[r2SCAN] CaZnSnF6 [P312]: electrons per atom (filled shells, Zn 3d) = 10, band centre from the valence band top (filled shells, Zn 3d) = -4.47 eV, electrons per atom (filled shells, Sn 5s) = 1.9, band centre from the valence band top (filled shells, Sn 5s) = -3.24 eV, electrons per atom (filled shells, Sn 5p) = 0.6, band centre from the valence band top (filled shells, Sn 5p) = -4.62 eV
[r2SCAN+rVV10] C4H12Cl4Se2Te [P21/c]: field gradient Vzz (Te) = -26.0 ×10²¹ V/m², field gradient's asymmetry (Te) = 0.08, field gradient Vzz (Se) = -26.1 ×10²¹ V/m², field gradient's asymmetry (Se) = 0.93
[r2SCAN] Ti6RhZn [Pm-3]: nearest neighbours (Ti–Ti) = 2.51 Å, nearest neighbours (Ti–Zn) = 2.81 Å, nearest neighbours (Ti–Rh) = 2.82 Å
[r2SCAN] AuGe [Fddd]: absorption of a small sphere in water (400 to 700 nm) = 9.2 μm²/μm³, absorption of a small sphere in water (700 to 1350 nm) = 1.8 μm²/μm³
[r2SCAN] Rb6O [P63/m]: nearest neighbours (Rb–O) = 2.70 Å, nearest neighbours (Rb–Rb) = 3.95 Å
[r2SCAN] Cr2IrAl2B2 [Cmmm]: absorption of a small sphere in water (400 to 700 nm) = 12 μm²/μm³, absorption of a small sphere in water (700 to 1350 nm) = 4.1 μm²/μm³
[r2SCAN] Cu6TiNbSe8 [P-42m]: bulk modulus = 34 GPa
[r2SCAN shifted to the HSE06 gap] LaAlUO6 [P-31c]: refractive index at long wavelengths = 1.99, electronic permittivity = 3.97, refractive index at 589 nm = 2.04, birefringence at long wavelengths = 0.086, birefringence at 589 nm = 0.094, Abbe number = 29
[r2SCAN] Ca3Ga4Si2 [C2/m]: plasma frequency = 2.79 eV, rms Fermi velocity = 4.34 ×10⁵ m/s, resistivity times mean free path = 29.8 ×10⁻¹⁶ Ω m², lowest plasma frequency = 2.18 eV, highest plasma frequency = 3.42 eV, resistivity times mean free path along best axis = 21.1 ×10⁻¹⁶ Ω m²
[r2SCAN] Y4AuO7 [C2/m]: electrons per atom (filled shells, Y 4d) = 1.2, band centre from the Fermi level (filled shells, Y 4d) = -5.07 eV, electrons per atom (filled shells, Au 5d) = 9.1, band centre from the Fermi level (filled shells, Au 5d) = -5.65 eV, electrons per atom (filled shells, O 2p) = 4.9, band centre from the Fermi level (filled shells, O 2p) = -4.58 eV
[r2SCAN+U] Mn3FeCr8O16 [Cm]: electron effective mass = 1.10 m_e
[r2SCAN] ZrTiSnC [P-3m1]: field gradient Vzz (Zr) = 3.22 ×10²¹ V/m², field gradient's asymmetry (Zr) = 0.00, quadrupole coupling size (Zr) = 13.7 MHz, highest NQR line (Zr) = 4.11 MHz, field gradient Vzz (Ti) = 1.82 ×10²¹ V/m², field gradient's asymmetry (Ti) = 0.00
[r2SCAN] ScIrAl [P-62m]: colour CIELAB (L*) = 77, colour CIELAB (a*) = 4, colour CIELAB (b*) = -2, colour CIELAB (C*) = 4
[r2SCAN+U+rVV10] TlBaFe2Br8 [P1]: electrons per atom (filled shells, Tl 6s) = 2.0, band centre from the valence band top (filled shells, Tl 6s) = -3.63 eV, electrons per atom (filled shells, Tl 6p) = 0.8, electrons per atom (filled shells, Ba 5p) = 6.0, band centre from the valence band top (filled shells, Ba 5p) = -12.31 eV, electrons per atom (filled shells, Fe 3d) = 6.1
[r2SCAN] AcCuO3 [Pm-3m]: sizes of spin moments (with spin-orbit coupling, Cu) = 0.65 μB
[r2SCAN] La2ZnSi3 [P-6m2]: volume = 22 Å³/atom
[r2SCAN] Ti5Si2Bi2 [Cmce]: states at the Fermi level per eV per atom of its element (Ti 3d) = 1.16, states at the Fermi level per eV per atom of its element (Si 3p) = 0.092, states at the Fermi level per eV per atom of its element (Bi 6s) = 0.017, states at the Fermi level per eV per atom of its element (Bi 6p) = 0.15
[r2SCAN] Y3PdSn3 [C2/m]: resistivity times mean free path along worst axis = 36.7 ×10⁻¹⁶ Ω m²
[r2SCAN] CaLaMg14 [P-6m2]: width of hyperbolic range = 0.00 eV, mean interband ε2 from 800 to 2500 nm = 78
[r2SCAN] YNpGe2O8 [I-4m2]: energy above hull = 52 meV/atom, cohesive energy = 5.92 eV/atom, density = 6.40 g/cm³, formation energy with spin-orbit coupling = -2.689 eV/atom
[r2SCAN] TiPtCuAl [F-43m]: volume = 14 Å³/atom
[r2SCAN] Zr4Co4Ge7 [I4/mmm]: mean Bader charge (Zr) = 1.41 e, mean Bader charge (Co) = -0.26 e, mean Bader charge (Ge) = -0.66 e
[r2SCAN] Sr4AgZn3 [Pmm2]: elastic constant (C11) = 35.3 GPa, elastic constant (C12) = 23.9 GPa, elastic constant (C13) = 21.6 GPa, elastic constant (C22) = 44.5 GPa, elastic constant (C23) = 22.2 GPa, elastic constant (C33) = 31.0 GPa
[r2SCAN+rVV10 shifted to the HSE06 gap] Li2CaBr4 [C2/m]: refractive index at long wavelengths = 1.73, electronic permittivity = 2.99, refractive index at 589 nm = 1.76, birefringence at long wavelengths = 0.017, birefringence at 589 nm = 0.019, Abbe number = 36
[HSE06] RbAuI2 [R-3m]: calculated least direct gap = 4.65 eV, calculated band gap with spin-orbit coupling = 3.77 eV, calculated least direct gap with spin-orbit coupling = 4.29 eV
[r2SCAN] Ag3Sn [I4/mmm]: colour CIELAB (L*) = 84, colour CIELAB (a*) = -1, colour CIELAB (b*) = -3, colour CIELAB (C*) = 3
[r2SCAN] Rb3As5O9 [P31m]: r2SCAN gap without the coupling = 3.57 eV
[r2SCAN+U] Ba2CdPuO6 [P21/c]: nearest neighbours (Pu–O) = 2.06 Å, nearest neighbours (Cd–O) = 2.28 Å, nearest neighbours (Ba–O) = 2.70 Å
[r2SCAN] TaNbC [P3m1]: mean Bader charge (Ta) = 0.93 e, mean Bader charge (Nb) = 1.01 e, mean Bader charge (C) = -1.94 e
[r2SCAN] HfNb2Mo2 [Cmcm]: nearest neighbours (Nb–Mo) = 2.69 Å, nearest neighbours (Hf–Mo) = 2.84 Å
[r2SCAN] Ti6Ni16Ge7 [Fm-3m]: shear modulus = 91.6 GPa, Young's modulus = 238 GPa, Poisson ratio = 0.30, density = 8.01 g/cm³, hydrostatic bulk modulus = 197 GPa, universal anisotropy index = 0.00
[r2SCAN] Ba2Au3Al4Sn [P-4m2]: elastic constant (C11) = 114 GPa, elastic constant (C12) = 32.5 GPa, elastic constant (C13) = 56.2 GPa, elastic constant (C33) = 106 GPa, elastic constant (C44) = 37.6 GPa, elastic constant (C66) = 21.0 GPa